DFT results

harmonic transition-state theory on optB88-vdW//rev-vdW-DF2 gives detachment of the CCHCHCHCHCH ring from Mo(cyclo[CCHCHCHCHCH])(C6H6)* on Mo(111), with the ring and Mo(C6H6) both remaining adsorbed (remark: the same calculation in rev-vdW-DF2 missed its lab check on barriers; an adsorbate's ring lies on the surface, and has nearly left its metal) a log10 k_fwd (s⁻¹) at 200 °C of 9.5, a log10 k_fwd (s⁻¹) at 300 °C of 10.0 and a log10 k_fwd (s⁻¹) at 400 °C of 10.4.
harmonic transition-state theory on optB88-vdW//rev-vdW-DF2 predicts that the reaction AlHF* → AlH* + F* on Al/Ru-terminated RuAl(110) (remark: the same calculation in rev-vdW-DF2 missed its lab check on barriers) has a log10 k_fwd (s⁻¹) at 200 °C of -1.2, a log10 k_fwd (s⁻¹) at 300 °C of 1.2, a log10 k_fwd (s⁻¹) at 400 °C of 2.9 and a log10 kb (s⁻¹ per site, unit coverages) at 300 °C of 12.8.
harmonic transition-state theory on rev-vdW-DF2 gives the reaction Ir(cod)(Cp)* → Ir(cod)* + (Cp)* on Ir(111) precovered with 5.6 CO per nm² (1.61 nm² cell, cod: 1,5-cyclooctadiene) (remark: this method missed its lab check on clean surfaces' barriers; the path may rise further; only an estimate, as no saddle converged; may be too fast, as any rise to the separated fragments isn't counted) a log10 k_fwd (s⁻¹) at 200 °C of 6.5, a log10 k_fwd (s⁻¹) at 300 °C of 7.4 and a log10 k_fwd (s⁻¹) at 400 °C of 8.1.
harmonic transition-state theory on RPBE//rev-vdW-DF2 gives dissociation of adsorbed cyclo[C(CH3)(O)CHCCHCH] into cyclo[C(CH3)(O)CHCCCH]* and H* on Rh(100) a log10 k_fwd (s⁻¹) at 200 °C of 7.7, a log10 k_fwd (s⁻¹) at 300 °C of 8.7, a log10 k_fwd (s⁻¹) at 400 °C of 9.4 and a log10 kb (s⁻¹ per site, unit coverages) at 300 °C of 8.9.
harmonic transition-state theory on optB88-vdW//rev-vdW-DF2 predicts that the reaction Ru(EtCp)(dmpd)* → Ru(EtCp)* + dmpd* on Ru(0001) precovered with 7.5 NH per nm² (1.59 nm² cell, dmpd: 2,4-dimethylpentadienyl) (remark: the same calculation in rev-vdW-DF2 missed its lab check on clean surfaces' barriers; the layer has a lower arrangement that the search missed; DFT didn't follow the whole path; may be too fast, as any rise to the separated fragments isn't counted) has a log10 k_fwd (s⁻¹) at 200 °C of -6.1, a log10 k_fwd (s⁻¹) at 300 °C of -2.9, a log10 k_fwd (s⁻¹) at 400 °C of -0.7 and a log₁₀ of the reaction probability per gas-surface collision at 300 °C, without blocking by the layer of -11.7.
harmonic transition-state theory on rev-vdW-DF2 gives the bond-breaking step SiICH3* → CH3* + SiI* on the Mo/Si-terminated (110) slab of tetragonal MoSi2 (remark: this method missed its lab check on barriers) a log10 k_fwd (s⁻¹) at 200 °C of -4.9, a log10 k_fwd (s⁻¹) at 300 °C of -1.8, a log10 k_fwd (s⁻¹) at 400 °C of 0.4 and a log10 kb (s⁻¹ per site, unit coverages) at 300 °C of 1.7.
harmonic transition-state theory on RPBE//rev-vdW-DF2 predicts that *Al(CH2CHCH2)Cl → *Al(CH2CHCH2) + *Cl on NiAl(100) (Al-terminated) has a log10 k_fwd (s⁻¹) at 200 °C of 8.7, a log10 k_fwd (s⁻¹) at 300 °C of 9.4, a log10 k_fwd (s⁻¹) at 400 °C of 9.8 and a log10 kb (s⁻¹ per site, unit coverages) at 300 °C of 9.8.
harmonic transition-state theory on optB88-vdW//rev-vdW-DF2 predicts that the reaction AlClI2* → AlClI* + I* on Al/Cu-terminated θ-CuAl2(101) (remark: the same calculation in rev-vdW-DF2 missed its lab check on barriers) has a log10 k_fwd (s⁻¹) at 200 °C of 12.4, a log10 k_fwd (s⁻¹) at 300 °C of 12.4, a log10 k_fwd (s⁻¹) at 400 °C of 12.4, a log10 kb (s⁻¹ per site, unit coverages) at 300 °C of 11.6 and a log10 of the reaction probability per gas-surface collision at 300 °C of 0.0.
harmonic transition-state theory on RPBE//rev-vdW-DF2 predicts that the reaction Hf(NH)Cl2* → Hf(NH)Cl* + Cl* on Hf/N-terminated HfN(100) has a log10 k_fwd (s⁻¹) at 200 °C of 7.4, a log10 k_fwd (s⁻¹) at 300 °C of 8.3, a log10 k_fwd (s⁻¹) at 400 °C of 9.0 and a log10 kb (s⁻¹ per site, unit coverages) at 300 °C of 6.0.
harmonic transition-state theory on rev-vdW-DF2 gives SiH3Cl* → SiH3* + Cl* on the Si-terminated CoSi2(111) surface with 1.8 PF3/nm² preadsorbed (supercell area of 1.12 nm²) (remark: this method missed its lab check on clean surfaces' barriers) a log10 k_fwd (s⁻¹) at 200 °C of 4.3, a log10 k_fwd (s⁻¹) at 300 °C of 5.6, a log10 k_fwd (s⁻¹) at 400 °C of 6.5, a log10 kb (s⁻¹ per site, unit coverages) at 300 °C of 1.1 and a log₁₀ of the reaction probability per gas-surface collision at 300 °C, without blocking by the layer of -6.5.